First-principles data

HSE06 on r²SCAN geometries predicts that a Zn atom (neighbours O at 1.95, 1.96 and 2.15 Å; H at 1.64 Å; nearest metal Ga at 2.81 Å; 1.64 Å from the defect) at an O vacancy holding one H (charge -1; as H on metal; the missing O was bonded to 2 Ga and 2 Zn; nearest metals Ga at 1.5 Å, Ga at 1.6 Å, Zn at 1.9 Å, Zn at 2.4 Å and Zn at 2.9 Å) in amorphous ternary oxide containing gallium and zinc in a mole ratio of 1 to 1 (remark: such values missed their lab check; a learned potential made the glass; metals trap two of the electrons, and in HSE06 such forms are almost never as stable as charge +1) has a quadrupole coupling C_Q of ⁶⁷Zn of 22.4 MHz and a field-gradient asymmetry η of 0.12.
r²SCAN molecular dynamics gives one impact of a neutral 25 eV Ar atom on clean (0001) surface of ruthenium (incident along the normal, aimed at a point 0.1 Å from the middle of the widest gap between the top atoms, on a line that passes 1.46 Å from Ru at the top and 1.58 Å from Ru at the top, slab at 0 K) (remark: one trajectory, not a mean) a kinetic energy of the atoms that stay (at the run's end, after 207 fs) of 4.47 eV, a gain in potential energy (at the run's end, after 207 fs) of 13.76 eV and an energy carried off by the damping that stands for the surrounding solid (at the run's end, after 207 fs) of 3.62 eV.
ωB97X-D3(BJ) predicts that gaseous ScCl3⁺ (doublet, cation of: scandium trichloride) has a shortest Sc-Cl distance (center to ligand) of 2.187 Å, a longest Sc-Cl distance (center to ligand) of 2.335 Å, a smallest Cl-Sc-Cl angle of 69 degrees and a largest Cl-Sc-Cl angle of 120 degrees.
rev-vdW-DF2//r²SCAN+rVV10 gives an inhibitor layer of acetic acid (bound by AcOH → C2H3O2* + H*) on bare TiSi2(001) in the C54 phase (surface cell area 1.57 nm²) (remark: r2SCAN+rVV10 missed its lab check on layers' densities and losses; the slab has a lower form) a saturation coverage (until sites run out or further molecules gain over 1.5 eV less than the first) of 3.8 molecules per nm².
r2SCAN predicts that interstitial B at the coincidence interface of Si-terminated CoSi2(111) with Ru(0001) (one solute atom per 0.86 nm², matched at 7:13 surface cells, rotated by 5.2°, Ru strained by 2% and 2%) (remark: not checked against measurements; an idealized interface, with no sites tried inside the Ru) has a segregation energy from an interstitial site in bulk CoSi2 (negative if bound) (most stable site) of -2.73 eV.
PBEsol ΔSCF on r²SCAN+rVV10 geometries gives a C atom (bonded to H and 2 C; one of 5 alike) of intact adsorbed aniline on bare, unpassivated (-111) surface of the monoclinic polymorph of HfO2 (surface coverage 0.76 nm⁻²) (remark: its lab check passed, but had no case like this) a core-level C 1s binding energy (from the vacuum level of the adsorbate-free surface, calibrated to one measured line) of 290.02 eV.
r²SCAN ΔSCF on r²SCAN+rVV10 geometries predicts that a Fe atom (bonded to 10 C) of gaseous bis(cyclopentadienyl)iron (FeCp2) (in the isolated-molecule limit) (remark: less sure for a transition metal in a compound) has a core-level Fe 2p3/2 binding-energy shift (relative to Fe bonded to 5 C in gaseous Fe(CO)5) of -2.90 eV, an initial-state part of the Fe 2p3/2 shift (relative to Fe bonded to 5 C in gaseous Fe(CO)5) of -2.91 eV and a final-state (screening) part of the Fe 2p3/2 shift (relative to Fe bonded to 5 C in gaseous Fe(CO)5) of 0.01 eV.
PBEsol predicts that a random distribution of interstitial carbon in nickel disilicide in Fm-3m (12.1 for every 100 atomic sites of the perfect crystal) (remark: the lattice partly rebuilt itself on relaxing; a cell changed shape, which a film might not allow) has a density of states at the Fermi level of 0.26 states/(eV atom).
HSE06 on r²SCAN geometries predicts that an In atom (bonded to 6 O; 2.66 Å from the defect) at interstitial H (charge -1; as a hydroxyl; nearest metals Ga at 2.4 Å, In at 2.7 Å, In at 2.7 Å, In at 2.8 Å and In at 2.8 Å) in amorphous In-Ga-Zn oxide (In:Ga:Zn = 2:1:1) (remark: such values missed their lab check, which had only other elements; a learned potential made the glass; metals trap two of the electrons, and in HSE06 such forms are almost never as stable as charge +1) has a quadrupole coupling C_Q of ¹¹⁵In of 287 MHz.
HSE06+rVV10 on r²SCAN+rVV10 geometries predicts that lone titanium atom on a free-standing one-layer 1H-MoS2 membrane with one missing S atom in the top face (remark: the same calculation in r2SCAN+rVV10 missed its lab check) has a binding energy (at its deepest site, against the free atom, positive if bound) of 5.13 eV and an energy relative to an adatom on the pristine sheet (at its deepest site) of -2.91 eV.
scalar-relativistic PBE0 predicts that the Cu + Cs system (two neutral atoms in free space) (lowest electronic state obtained, classical binary collision, repulsive part of the potential only, energy in the centre-of-mass frame) (remark: not checked against measurements) has a momentum-transfer cross section (at 100 eV) of 4.41 Å², a momentum-transfer cross section (at 300 eV) of 2.82 Å², a momentum-transfer cross section (at 1000 eV) of 1.60 Å² and a momentum-transfer cross section (at 3000 eV) of 0.843 Å².
ωB97M-V//ωB97X-D3(BJ) predicts that the gas-phase electron-impact dissociative ionization e + BH2(OH) → BH(OH)⁺ + H + 2e (remark: not checked against measurements) has a thermochemical threshold energy at 0 K of 11.28 eV.
r2SCAN gives Ga_Zn at the (0001) I2 stacking fault in zinc monoxide in P63mc (in the q = +1 charge state) a Bader charge of Ga (on the site nearest the fault plane) of 1.90 e, a distance from Ga to its nearest atom (on the site nearest the fault plane) of 1.87 Å, a Bader charge of Ga (far from the fault) of 1.91 e and a distance from Ga to its nearest atom (far from the fault) of 1.868 Å.
r2SCAN predicts that interstitial Ga in wurtzite AlN in P63mc (in the lowest form on its migration path) (remark: a rival form or path lies close; not checked against measurements) has a relaxation volume (charge +1, Fermi level at the valence band top) of 17.7 Å³ and a relaxation volume (charge +1, Fermi level at the conduction band bottom) of 24.4 Å³.
RPBE//r²SCAN+rVV10 gives the reaction H(g) + Cl* → HCl(g) (abstraction by a radical) at a surface Ge atom next to Ge on Cl-terminated Si(001)-(2×1) (2.36 nm² supercell) (remark: r2SCAN+rVV10 missed its lab check on barriers) an activation barrier (from the adsorbed state) of 0.05 eV, a transition-state energy (relative to the separated reactants) of 0.13 eV, a reverse barrier (from the adsorbed products) of 1.38 eV and an overall barrier (largest rise from any state to a later one, desorption included) of 0.13 eV.
DD-PBE0 gives amorphous indium gallium zinc oxide (In:Ga:Zn = 1:1:2 in atomic ratio) with interstitial oxygen (at a site where it rests at charge 0 as a peroxide ion, with O bonded to Zn at 1.96 Å, In at 2.16 Å, and O bonded to Zn at 2.00 Å, Zn at 2.25 Å, Fermi level at the conduction band minimum, against ½O2) (remark: a learned potential made the glass; not checked against measurements, and a related check on crystals missed; a single hole may be bound too weakly; one site in one model) a formation energy (charge -1) of 0.13 eV.
LAK + Boltzmann transport with a constant relaxation time gives shandite Ni3Sn2S2 (r2SCAN lattice parameters and atomic positions) (remark: the same calculation in r2SCAN missed its lab check on Hall coefficients for a constant mean free path) an ordinary weak-field Hall coefficient at 295 K (negative if electron-like) (field along a) of -6.84 ×10⁻¹⁰ m³/C, an ordinary weak-field Hall coefficient at 295 K (negative if electron-like) (field along c) of -10.4 ×10⁻¹⁰ m³/C and an ordinary weak-field Hall coefficient at 295 K (negative if electron-like) (averaged over directions) of -8.03 ×10⁻¹⁰ m³/C.
ωB97M-V//ωB97X-D3(BJ) gives the gas-phase ion-pair formation e⁻ + ZrCpH2 → ZrCpH⁺ + H⁻ + e⁻ (remark: not checked against measurements) a thermochemical threshold energy at 0 K of 8.21 eV.
r²SCAN+rVV10 gives the etch step (*O)3SiF + HCl(g) → (*O)2SiClF + *OH (HCl breaking the Si-O back bond) on amorphous SiO2 with 4.1 OH per nm² (at a site where one Si atom starts bonded to F at 1.59, O at 1.60, O at 1.63, O at 1.63 Å, 1.45 nm² cell) (remark: one patch of a glass that a learned potential made; one site of one small amorphous model; the reference surface relaxed to a lower form; the surface is metastable, as it has a lower form) a Si-Cl distance at the transition state (a bond that the reaction forms) of 2.52 Å, a O-H distance at the transition state (a bond that the reaction forms) of 1.03 Å, a Cl-H distance at the transition state (a bond that the reaction breaks) of 1.88 Å, a Si-O distance at the transition state (a bond that the reaction breaks) of 1.78 Å and a lower bound on the transition state's imaginary frequency of 163 cm-1.
transition-state theory on ωB97M-V//r²SCAN+rVV10 gives the reaction O-H* + MoO2Cl2 → O-MoO2Cl* + HCl (first ligand exchange) on hydroxylated bixbyite In2O3(111), with 3.4 bridging OH per nm² (1.78 nm² cell) (remark: r2SCAN+rVV10 missed its lab check on barriers; a more strongly bound state lies off this path; the products lie above the transition state) a log10 of the rate constant of crossing the barrier in s⁻¹ (from the adsorbed state, 100 °C) of 4.1, a log10 of the rate constant of crossing the barrier in s⁻¹ (from the adsorbed state, 200 °C) of 6.0, a log10 of the rate constant of crossing the barrier in s⁻¹ (from the adsorbed state, 300 °C) of 7.2 and a log10 of the rate constant of crossing the barrier in s⁻¹ (from the adsorbed state, 400 °C) of 8.1.
HSE06 predicts that Zr_Si in β-trisilicon tetranitride (ground-state configuration in each charge state) (remark: not checked against measurements) has a lowest principal value of the elastic dipole (positive if it expands the crystal) (charge 0) of 14.3 eV, a middle principal value of the elastic dipole (positive if it expands the crystal) (charge 0) of 21.6 eV and a highest principal value of the elastic dipole (positive if it expands the crystal) (charge 0) of 25.0 eV.
PBEsol ΔSCF on r²SCAN+rVV10 geometries predicts that a C atom (in CH3; bonded to 3 H, and to 3 Mo of the surface; one of 2 alike) of the adsorbed product of the step AlMe2* → AlMe* + Me* (earlier: AlMe3 monomer dissociates at its bond to Me) on adsorbate-free Mo(110) (surface coverage 0.89 nm⁻²) (remark: its lab check passed, but had no case like this; the product may have lower forms) has a core-level C 1s binding energy (from the Fermi level, calibrated to one measured line) of 284.30 eV.
HSE06 on r²SCAN+rVV10 geometries gives a 5-layer stack of WS2 in AbA BcB AbA BcB CbC stacking (registry given bottom first, anions in caps) (remark: not checked against measurements) a valence band maximum relative to the vacuum above (at Γ) of -5.544 eV, a share of the valence band maximum on layer 1 from the bottom of 6 %, a share of the valence band maximum on layer 2 from the bottom of 26 %, a share of the valence band maximum on layer 3 from the bottom of 35 %, a share of the valence band maximum on layer 4 from the bottom of 26 % and a share of the valence band maximum on layer 5 from the bottom of 6 %.
HSE06 on r²SCAN geometries predicts that an O atom (neighbours Zn at 1.88 Å (which has 3 O), Zn at 2.01 Å (5 O), Zn at 2.12 Å (4 O), In at 2.16 Å (5 O); 2.63 Å from the defect) at interstitial H (charge 0; as H on metal; nearest metals Zn at 1.7 Å, In at 2.2 Å, Zn at 2.3 Å, Zn at 2.7 Å and In at 3.2 Å) in amorphous ternary oxide containing indium and zinc in a mole ratio of 1 to 2 (remark: a learned potential made the glass; the structure isn't a minimum in HSE06; this form is never the stable one in HSE06) has an isotropic ¹⁷O hyperfine coupling of -11.2 MHz, a principal ¹⁷O hyperfine value (smallest in size) of 8.9 MHz, a principal ¹⁷O hyperfine value (middle in size) of 9.4 MHz and a principal ¹⁷O hyperfine value (largest in size) of -51.9 MHz.